Simulation summary

HISS run on monoclinic ordered Cd0.5Zn0.5S (space group Cm) finished: calculated bandgap energy = 3.0 eV
PBEsol run on hexagonal Sc3Pt3CuGe2 (10-10) (space group P-62m), 11.4 Å thick layer finished: calculated bandgap energy = 0.0 eV
r2SCAN-L run on tetragonal WPd6In (space group P4/mmm) finished: calculated bandgap energy = 0.0 eV
r2SCAN run on orthorhombic CsRb3Ca2H8 (space group Amm2) finished: calculated bandgap energy = 3.5 eV
HSE06 run on triclinic ordered Sn0.25Ge0.75O (space group P1) finished: calculated bandgap energy = 2.5 eV
HSE06 run on tetragonal LaAg2AlIn (space group P4/mmm) finished: calculated bandgap energy = 0.0 eV
HSE06 run on Rb4Hg2O (space group C2/m), (110) surface, 8.2 Å film finished: calculated bandgap energy = 0.0 eV
HSE06 run on cubic Cs2UI6 (space group Fm-3m) (remark: doubtful) finished: calculated bandgap energy = 0.0 eV